Calculated properties

SrSnHfZrO6 (R3m)
functional: PBE
remark: doubtful
hole mass (harmonic mean over directions): 1.267 m_e

RbH8InN4 (P4/n)
functional: PW91
remark: doubtful
hole mass (harmonic mean over directions): 3.249 m_e

zincblende cadmium sulfide
functional: r²SCAN
hole mass (harmonic mean over directions): 0.347 m_e
melting point: 1515 K
observed: CdS (P63mc): hole mass = 0.8 m_e (density-of-states); CdS (wurtzite, P63mc): melting point = 1750 K (under pressure above 3.85 bar)

sodium tetrathiostannate (P-42_1c), +2% [110] uniaxial strain
functional: PBE
hole mass (harmonic mean over directions): 1.105 m_e
energy relative to the unstrained cell: 0.633 meV/atom
uniaxial stress, positive in tension: 0.530 GPa

TiGeSi2O8 (P3m1)
functional: SCAN
hole mass (harmonic mean over directions): 1.889 m_e

NbInS4 (I-4)
functional: PBEsol
hole mass (harmonic mean over directions): 0.920 m_e
shear modulus (Hill average): 9.51 GPa
Young's modulus (Hill average): 23.18 GPa
elastic constant C11: 22.42 GPa
elastic constant C12: 2.64 GPa

α-sodium azide, pressure: 1.5 GPa
functional: PBEsol+D3(BJ)
hole mass (harmonic mean over directions): 2.262 m_e

Al3GaO6 (Cm), -4.5% biaxial strain in the (010) plane
functional: PBEsol
remark: doubtful
hole mass (harmonic mean over directions): 4.451 m_e

Sc2Ge2Te5 (P-3m1)
functional: LDA (VWN)
hole mass (harmonic mean over directions): 0.736 m_e

HfGePbO6 (P2)
functional: PBE
remark: doubtful
hole mass (harmonic mean over directions): 4.125 m_e

CdTeMoO6 (P-42_1m), biaxial ε∥ = -1.5%, (001) plane
functional: GLLB-SC
hole mass (harmonic mean over directions): 5.914 m_e

SrAl2ZrO6 (R32)
functional: PBE
remark: doubtful
hole mass (harmonic mean over directions): 1.931 m_e

NbNa3O8 (I-42m)
functional: PBEsol
remark: doubtful
hole mass (harmonic mean over directions): 4.968 m_e

HZO (R-3m)
functional: r²SCAN
hole mass (harmonic mean over directions): 0.711 m_e

ZnMg5O6 (C2/m), biaxial ε∥ = +1.2%, (001) plane
functional: PBEsol
remark: doubtful
hole mass (harmonic mean over directions): 2.101 m_e

Y3In4N7 (C2/m), on the lattice of Y3Sc4N7
functional: r²SCAN
remark: doubtful
hole mass (harmonic mean over directions): 0.662 m_e

aluminum tantalate (I4_1md), under biaxial strain of +3% in the (001) plane, other dimensions fixed
functional: PBE
hole mass (harmonic mean over directions): 2.400 m_e
energy relative to the unstrained cell: 24.19 meV/atom
mean in-plane stress, positive in tension: 11.62 GPa

Al2S2Te (I4_1md)
functional: PBEsol
hole mass (harmonic mean over directions): 1.705 m_e

Sc2In3AlN6 (Fmmm)
functional: PBE
remark: doubtful
hole mass (harmonic mean over directions): 0.611 m_e

AlSi2TaO8 (I-4m2)
functional: PBEsol
hole mass (harmonic mean over directions): 1.808 m_e

AlB3N4 (P3m1), biaxial ε∥ = +1%, (11-20) plane
functional: r2SCAN+D4
hole mass (harmonic mean over directions): 0.925 m_e

Sc3InO6 (R3)
functional: mBJ
remark: doubtful
hole mass (harmonic mean over directions): 2.671 m_e

silicon (C2/m), +3.6% [100] uniaxial strain
functional: GFN1-xTB (tight binding)
hole mass (harmonic mean over directions): 0.364 m_e
energy relative to the unstrained cell: 8.319 meV/atom
uniaxial stress, positive in tension: 3.245 GPa
observed: unstrained Si (Fd-3m): hole mass = 0.49 m_e (300 K)

BaAlBO3F2 (P-62c), -1.5% uniaxial strain along [0001]
functional: PBEsol
remark: doubtful
hole mass (harmonic mean over directions): 4.914 m_e